Calculations on ordered Al0.25In0.75As (P-43m) (keeping the AlIn3P4 lattice) with r2SCANh yield a calculated minimum direct band gap of 1.736 eV.

With DFT-PBE, we obtain for a freestanding sheet of CdO (cadmium oxide) a WF of 4.6 eV.

Calculations on BaSr2Cl6 (barium strontium chloride) (P-6) ((0001) plane strained biaxially by -4.5%) with DFT-r2SCAN yield a cell parameter a of 7.532 Å, a lattice parameter c of 4.666 Å, a theoretical density of 3.805 g cm⁻³, a mean NN distance of 2.944 Å, a shortest bond length from Cl to its first coordination sphere of 2.819 Å and a d_max from Cl to its first coordination shell of 3.654 Å.

With PW91, we obtain for Hf3Ni3GeSi2 (P-62m) (12 GPa) a mean density of states in a window of roughly ±0.2 eV centred on EF of 0.441 states/eV per atom.

With PET-OMAD-S (machine-learned potential), we obtain for the Os-Au-Zn-Ga compound Os2AuZn4Ga (R-3m) an elastic stiffness constant C11 of 244.5 GPa, an elastic stiffness constant C12 of 153.1 GPa, an elastic stiffness constant C13 of 108.6 GPa, an elastic stiffness constant C33 of 290.0 GPa and an elastic stiffness constant C44 of -19.66 GPa.

With PBE+D3(BJ), we obtain for PdTa2S2Se4 (C2/m) a shortest bond length from Ta to its first coordination sphere of 2.477 Å and a d_max from Ta to its first coordination shell of 2.734 Å.

Calculations on Mn2S3O9 (P63/m) with DFT-r2SCAN yield a highest spin moment of any atom of 4.260 μB.

Calculations on GeSi2O6 (C2) with PW91 yield a conduction-band effective mass of 0.54 mₑ.